{"formula": "Co2AlFe", "sg": "P4/mmm", "xc": "EAM (force field)", "average volume per atom [Å³ per atom]": 12}